DFT results

crystal & space group & case & method & remark & result \\
\hline
amorphous InGaZnO_x (In/Ga/Zn molar ratio 10/1/1) & - & O atom (bonded to 1 In, 1 Ga and 1 Zn at 1.85 to 2.06 Å), defect-free quenched configuration #4 & r²SCAN & such values missed their lab check; a learned potential made the glass & quadrupole coupling C_Q of ¹⁷O 5.50 MHz; field-gradient asymmetry η 0.25 \\
the gas-phase ion-pair formation e⁻ + RuOF4 → RuF4⁻ + O⁺ + e⁻ & - & - & PBE0-D3(BJ)//ωB97X-D3(BJ) & not checked against measurements & thermochemical threshold energy at 0 K 12.76 eV \\
polar orthorhombic (Pca21) Hf$_{0.5}$Zr$_{0.5}$O$_2$ & - & (101) thin film under +3% biaxial strain, one quasirandom Hf$_{16}$Zr$_{16}$O$_{64}$ supercell & r²SCAN & not checked against measurements & computed band gap 4.47 eV \\
gaseous ZnH(CF3) & - & - & PBE0-D3(BJ) & - & dipole moment 2.23 D; HOMO energy -8.47 eV; computed HOMO-LUMO gap 7.35 eV; zero-point energy 51.9 kJ/mol; standard entropy at 298 K 314 J/(mol K); harmonic wavenumber of the strongest infrared band 1078 cm-1 \\
OH-terminated amorphous SiO$_2$ (4.1 OH nm⁻²) & - & reaction O-H* + MoCl5 → O-MoCl4* + HCl at a full inhibitor layer of pivalic acid (bound by tBuCOOH + OH* → C5H9O2* + H2O; 2.8 per nm²), supercell area 1.45 nm², p$_{gas}$ = 10 Pa & transition-state theory on r2SCAN+rVV10 & not checked against measurements; one patch of a glass that a learned potential made; the slab has a lower form; with estimated vibrations & log10 of the prefactor of the reaction from the adsorbed state in s⁻¹ (400 °C) 13.2; log10 of the rate constant of the reaction from the adsorbed state in s⁻¹ (400 °C) -0.9 \\
CF$_2$ adsorbed on H-terminated Ge(100)-(2×1) with one H per dimer atom & - & not dissociated, surface concentration 0.78E14 cm-2 & r2SCAN+rVV10 & not checked against measurements; at best metastable, as a reacted form is lower in r2SCAN+rVV10 & adsorption energy (negative if bound) -0.35 eV \\
the gas-phase reaction Zr(NEt2)4 + H2O → Zr(NEt2)3(OH) + HNEt2 & - & - & PBE0-D3(BJ) & not checked against measurements; the reactants first form a complex; the barrier from the reactants' complex may be much higher & activation enthalpy at 298 K (one step, from separated reactants) -21.7 kJ/mol; activation entropy at 298 K and 1 bar (one step, from separated reactants) -185 J/(mol K) \\
amorphous InGaZnO_x (In/Ga/Zn molar ratio 2/1/2) & - & O atom (bonded to 2 In and 2 Zn; 3.17 Å from the defect) at an O vacancy holding one H (charge +1; as H on metal; the missing O was bonded to 1 In, 1 Ga and 1 Zn; nearest metals Ga at 1.6 Å, Zn at 2.0 Å, In at 2.4 Å, Zn at 3.5 Å and Zn at 3.7 Å) & r²SCAN & not checked against measurements; a learned potential made the glass; without the cell's charged background, about 0.2 eV higher per unit of positive charge; with the core hole its sign may differ & initial-state O 1s binding-energy shift (relative to its element's mean in the defect-free film) 0.37 eV; initial-state O 1s binding-energy shift (relative to the same atom without the defect) 0.06 eV \\
reactant complex of the gas-phase reaction MoH2Cp2 + Si(OH)4 → MoH2(OSi(OH)3)Cp + CpH & - & singlet; second reactant: a molecular model of a silanol, in a model with no Si-H; surface modeled: silica & ωB97X-D3(BJ) & - & entropy at 298 K and 1 bar relative to the separated reactants -156.9 J/(mol K); total Hirshfeld charge on the first reactant's atoms 0.07 e \\
CrB-type TaB & - & DFT-r2SCAN optimised structure, c$_0$ < a$_0$ < b$_0$ & r2SCAN+SOC & - & ballistic conductance per area (across the (111) plane) 0.432 ×10¹⁵ S/m² \\
bare Ru(0001) & - & C atom (in C2H5S; bonded to 2 H, C and S) of the adsorbed product of the step EtSH → SEt* + H* (EtSH dissociates at a bond to H), coverage 0.99 per nm² & PBEsol ΔSCF on r2SCAN+rVV10 geometries & its lab check passed, but had no case like this; the product may have lower forms & core-level C 1s binding energy (from the Fermi level, calibrated to one measured line) 284.94 eV \\
cubic AlRu & Pm$\bar{3}$m & suspended (110)-oriented film, 1.05 nm in thickness,, slab of 5 atomic layers, ordered O adlayer (7.9 atoms/nm²) on the top surface & PBEsol on rescaled r2SCAN geometries & this method missed its lab check on elements' work functions & work function (mean of the top and bottom faces) 5.28 eV \\
NH$_2$ on 1 ML H-capped 4H-SiC(0001) (one H atop each top Si) & - & not dissociated, surface concentration 1.02E14 cm-2 & r2SCAN+rVV10 & at best metastable, as a reacted form is lower in r2SCAN+rVV10 & net Bader charge on the adsorbate -0.02 e; vacuum level shift on adsorption -0.11 eV; magnitude of the adsorbate's Hirshfeld spin moment 0.94 μB \\
polar orthorhombic (Pca21) ZrO2 with La on 3.12% of the cation sites and F on 1.56% of the anion sites & - & stress-free, one quasi-random Zr31LaO63F cell & GGA-PBEsol & not checked against measurements & mean optical permittivity 5.47 \\
(10$\bar{1}$4) CoCl$_2$ & - & reaction Co* + 2 Cl* + H2(g) → Co vacancy + CoHCl(g) + HCl(g) at a top Co atom (originally bonded to 5 Cl), simulation cell with a 1.49 nm² cross-section parallel to the surface & rev-vdW-DF2//r2SCAN+rVV10 & r2SCAN+rVV10 missed its lab check on which materials etch; a structure isn't fully relaxed; its electronic state is in doubt & overall reaction energy per atom removed 3.82 eV \\
anatase (TiO$_2$) & - & Mg interstitial defect & HSE06 & - & distance from the Mg atom to its nearest neighbour, O (charge +2) 1.92 Å \\
amorphous In-Ga-Zn oxide (In:Ga:Zn = 1:1:2) & - & Zn atom (bonded to 3 O and 1 H; to 4 O without the defect; 1.72 Å from the defect) at interstitial H (charge -1; as H on metal; nearest metals Zn at 1.7 Å, Zn at 1.7 Å, Zn at 2.7 Å, In at 2.9 Å and Zn at 3.0 Å) & r²SCAN & not checked against measurements; a learned potential made the glass; usually not the lowest form at this charge; without the cell's charged background, about 0.2 eV higher per unit of positive charge; with the core hole its sign may differ & initial-state Zn 1s binding-energy shift (relative to its element's mean in the defect-free film) -0.25 eV; initial-state Zn 1s binding-energy shift (relative to the same atom without the defect) -0.03 eV \\
gas-phase reaction Hf(nPr)Cl3 → HfHCl3 + propene & - & - & PBE0-D3(BJ) & not checked against measurements; the saddle lies below the separated products & activation enthalpy at 298 K (one step) 115.7 kJ/mol; activation entropy at 298 K and 1 bar (one step) -13 J/(mol K) \\
N on O's site in amorphous InGaZnO4 of low density (5.53 g/cm³) & - & at an O site originally bonded to In at 2.13 Å, In at 2.16 Å, In at 2.22 Å, In at 2.34 Å, Fermi level at the conduction band minimum, against ½N2 and ½O2 & HISS & a learned potential made the glass; not checked against measurements, and a related check on crystals missed; one site in one model & formation energy (charge +1) 6.37 eV; formation energy (charge -1) 3.62 eV \\
monoclinic HfO$_2$ & P2$_1$/c & defect pair of a substitutional Ti impurity at the Hf site and an O-site vacancy, charge 0, spin 1, on the O site with 3 Hf at a mean 2.08 Å, about C1 symmetry, nucleus: O with 3 Hf at 2.05 to 2.10 Å, 3.65 Å from the atom with the most spin & HSE06 & - & isotropic ¹⁷O hyperfine coupling a -3.97 MHz; axial ¹⁷O hyperfine coupling b (A∥ = a + 2b) -1.29 MHz; quadrupole coupling eQVzz/h of ¹⁷O 0.75 MHz; field-gradient asymmetry η 0.65; net spin on the atom (in its Voronoi cell) 0.034 electrons; net s spin on the atom (in its PAW sphere) 0.001 electrons \\
the gas-phase reaction RuCp(allyl)(CO) + NH3 → Ru(allyl)(NH2)(CO) + CpH & - & - & CCSD(T)//PBE0-D3(BJ) & not checked against measurements; the saddle lies below the separated products; the barrier from the reactants' complex may be much higher & activation enthalpy at 298 K (one step, from separated reactants) 188.2 kJ/mol \\
splitting of chemisorbed CH$_3$C(CH$_2$)OH into adsorbed CH$_3$C(CH)OH and a hydrogen adatom on Si-terminated CoSi$_2$(111) & - & - & harmonic transition-state theory on RPBE//rev-vdW-DF2 & - & log10 of the forward rate constant in s⁻¹ (200 °C) 7.5; log10 of the forward rate constant in s⁻¹ (300 °C) 8.4; log10 of the forward rate constant in s⁻¹ (400 °C) 9.0; log10 of the backward rate constant in s⁻¹ (300 °C, per site at unit coverages) 7.2; log10 of the reaction probability per collision from the gas (300 °C) -7.8 \\
substitutional S on the Al site at the RuAl(110)/Ti(0001) coincidence interface & - & areal solute density 1/1.26 nm⁻², commensurate 10:18 surface cells, θ = 5.3°, ε(Ti) = -2.2%, -4.2% & r²SCAN & this method missed its lab check; an idealized interface, with no sites tried inside the Ti; the conductor would break within itself first & Rice-Wang change in the work of separation per solute atom (negative if embrittling) (solute on the RuAl fracture surface) -0.95 eV; change in the work of separation per area (solute on the RuAl fracture surface) -0.12 J/m² \\
non-crystalline In$_2$O$_3$ & - & In atom (bonded to 6 O at 2.08 to 2.38 Å), defect-free quenched configuration #3 & HSE06 on r2SCAN geometries & such values missed their lab check, which had only other elements; a learned potential made the glass & quadrupole coupling C_Q of ¹¹⁵In -129 MHz \\